With r2SCAN meta-GGA, we obtain for AuZn15 (P-6m2) a N(EF) with SOC of 0.16 per eV per atom.